[rev-vdW-DF2 with HSE06 band edges] rhombohedral barium titanate, sodium in an interstitial position, each chemical potential set to the energy per atom of the pure element (remark: a lower state may be missing; not checked against measurements): formation energy (EF = Eg/2) = 2.02 eV, q minimizing the formation energy E_f(q) at EF = Eg/2 above the VBM = 1 e